Calculated properties

HSE06 run on ZrS2, thin (001)-oriented layer, thickness ≈ 13 Å, O substituted for the outermost S finished: calculated lowest direct bandgap = 1.335 eV
HSE06 run on LiO2 in Pbca finished: calculated lowest direct bandgap = 1.927 eV
HISS+SOC run on Sb4S2SeTe3 in Cm, 2D form, 2-layer slab finished: calculated lowest direct bandgap = 0.265 eV
HSE06+D3 run on PbCdI4 in C2/m, 2D form, 2-layer slab finished: calculated lowest direct bandgap = 3.262 eV, direction-averaged hole mass m_h (harmonic mean) = 0.824 m_0